InB5O8(OH)2 [C2] / DFT-r2SCAN / elastic constant (C46) -6.1 GPa